Ba$_{2}$AuSe(100) slab (Pmmn), 9.1-Å-thick slab / DFT (PBEsol) / electronic density of states near the Fermi level (within about 0.2 eV): 0.596 states/eV per atom
Tl$_{4}$ZrTe$_{4}$ (C2/m) / hybrid DFT (HSE06) / calculated E$_{g}$^dir: 0.895 eV
BaIrNiAs$_{2}$(100) slab (I$\bar{4}$m2), 6.0-Å-thick slab / DFT (r2SCAN) / electronic density of states near the Fermi level (within about 0.2 eV): 0.288 states/eV per atom
CaPtAs(110) slab (Pmc2$_{1}$), 11.7-Å-thick slab / DFT (LDA) (remark: doubtful: it includes the strain energy of another functional's geometry) / surface energy per unit area: 1.25 J/m^2